First-principles data

ZrCuGe in P4/nmm, no. 129, (001) face, 13.3 Å thick layer by BEEF-vdW (remark: doubtful: it includes the strain energy of another functional's geometry) => specific surface energy 1.9 J/m^2